Calculated properties

Within HSE, monoclinic CsBi$_4$Te$_6$ (cesium bismuth telluride) (space group C2/m, No. 12) (+2% biaxial strain in the (100) plane) is found to have a largest Bi–ligand distance in the first coordination shell of 3.571 Å and an out-of-plane strain normal to (100) of -0.819 %.

orthorhombic BiSc$_3$Se$_2$ (space group Immm, No. 71) was studied in GGA-PBEsol, where its electronic density of states near the Fermi level (within about 0.2 eV) equals 0.535 states/eV per atom.

NbZrW2C4 (space group P-1) was studied in HSE, where its electronic density of states near the Fermi level (within about 0.4 eV) equals 0.298 states/eV per atom.

FeCo7 (space group Cmmm) was studied in PET-OMat-S (machine-learned potential), where its Debye temperature (elastic) equals 471.4 K.

CaO (space group Pm-3m) (at 4 GPa) was studied in WC, where its hole effective mass m$_h$* harmonically averaged over directions equals 0.700 m_e.

Within PET-OMat-S (machine-learned potential), monoclinic GaIn$_5$As$_2$Sb$_4$ (space group Cm, No. 8) (remark: without LO-TO splitting) is found to have a highest phonon wavenumber at q = 0 (without LO–TO splitting) of 212 1/cm.

Within r²SCAN, tetragonal CuAg$_2$SbS$_4$ (space group I$\bar{4}$2m, No. 121) is found to have a ΔH$_f$ of -0.2 eV per atom.

Within PET-OMat-S (machine-learned potential), hexagonal CoTiSi (space group P$\bar{6}$2m, No. 189) (+2.25% shear strain between [11-20] and [0001]) is found to have a strain energy E$_s$ of 2.463 meV/atom and a tangential stress of 2.710 GPa.